Computed values

[DFT-r2SCAN] Cu₄O(PO₄)₂ in Pnma, No. 62, calculated at 300 K: lattice thermal conductivity (a) = 1.8 W/(m K), lattice thermal conductivity (b) = 1.2 W/(m K), lattice thermal conductivity (c) = 0.92 W/(m K)
[r2SCAN+rVV10] SrCa₅Se₆ in C2/m, No. 12, calculated at 600 K: lattice thermal conductivity = 4.4 W/(m K), isotopically pure lattice thermal conductivity = 4.5 W/(m K), lattice thermal conductivity in 100 nm grains = 3.1 W/(m K), lattice thermal diffusivity = 2.9 mm²/s, isochoric heat capacity = 1.54 MJ/(m³ K), heat capacity weighted anharmonic linewidth percent of frequency = 2.2